ordered CaCuSi0.5Ge0.5 (space group P-6m2), on the lattice of Ca2Zn2SiGe by HSE06 (remark: without LO-TO splitting) => maximum zone-center phonon frequency (no LO-TO splitting) 257 1/cm
Hg2CdS3 (space group Cc) by HSE06 => average volume per atom 25.8 Å3/atom
V2AlC MAX phase (space group P63/mmc), -1% biaxial strain in the (10-10) plane by HSE06 => calculated bandgap energy 0.00 eV [observed: unstrained V2AlC (MAX phase, P63/mmc): band gap 0 eV (a metal, no gap)]
Sn4Ni3 (space group C2/m), at 20 GPa by TPSS => N(E) within ~0.2 eV of E_F 0.336 states/eV per atom
Ga2WTi5 (space group I4/mmm) by PBEsol => formation energy per atom -0.31 eV/atom
anatase titania (space group I41/amd), +1% uniaxial strain along [110] by TASK => calculated minimum vertical band gap 3.253 eV [observed: unstrained TiO2 (anatase, I41/amd): smallest direct gap 3.5 eV]
GaB3N4 (space group P-43m) by r2SCAN => harmonic mean of the directional hole effective masses 0.640 m_e, highest phonon frequency at q = 0 for the cell used in the calculation 1039 1/cm, excess enthalpy over a mechanical mixture of F-43m GaN and F-43m BN 345.4 meV per atom
SnGe5Se5Te (space group P3m1) by HISS => calculated bandgap energy 0.64 eV
Cu2SrTe2 (space group I4/mmm) by PBEsol+D3 => average volume per atom 23.2 Å3/atom
RuHfI2Br4 (space group C2/m) by rVV10 (remark: doubtful) => calculated bandgap energy 1.05 eV
YNa2CsCl6 (space group R3) by PET-OMAD-S (machine-learned potential) => formation energy per atom -2.09 eV/atom
BiAuBa2 (space group Fm-3m), on the lattice of Ba2AuSb by LDA => calculated bandgap energy 0.30 eV
Cu2PtTi (space group P4/mmm) by HSE06 => calculated bandgap energy 0.00 eV
ordered Cd0.75Mg0.25S0.75Te0.25 (space group R3m) by HSE06 => lowest Γ-point phonon frequency excluding acoustic modes (imaginary reported as negative) 50.96 1/cm
c-zirconium(IV) nitride (space group I-43d), +0.5% biaxial strain in the (110) plane by PET-OMat-S (machine-learned potential) => strain energy 0.606 meV per atom, average of the two in-plane principal stresses (tension taken as positive) 1.771 GPa
zinc blende ZnSe (space group F-43m), +1.5% uniaxial strain along [110] by HSE06 => calculated minimum vertical band gap 2.356 eV [observed: unstrained ZnSe (F-43m): band gap 2.7 eV (bulk)]